Q: What does PBE+D3(BJ) give for an isolated sheet of γ-indium monoselenide (1-layer)?
A: The ionisation energy is 5.99 eV.

Task: estimate the PBE result for a GaAl₂Sb₂As(100) slab (Imm2) (6.4 Å thick).
Answer: ionisation energy 4.98 eV